First-principles data

formula; symmetry; functional; V/N [Å³ per atom]
IrTi5; C2/m; DFT (r2SCAN); 16.2